RhPt (space group R-3m), (10-11) surface, 9.4 Å film
functional: PBEsol
density of states within about 0.2 eV of the Fermi level: 1.776 states/eV per atom

NbWMo₂ intermetallic (space group Immm), (100) slab, 7.9 Å thick
functional: HISS
density of states within about 0.2 eV of the Fermi level: 0.563 states/eV per atom

Fe₃CoNi intermetallic (space group R3m), (112̄0) slab, 3.7 Å thick
functional: PBEsol
remark: not the ground state
density of states within about 0.2 eV of the Fermi level: 1.104 states/eV per atom
spin polarisation near the Fermi level: -63.89 %
largest spin moment on one atom: 2.935 μB

Sc₈C₂O (space group C2/m), (110) slab, 16.8 Å thick
functional: LDA
density of states within about 0.2 eV of the Fermi level: 1.232 states/eV per atom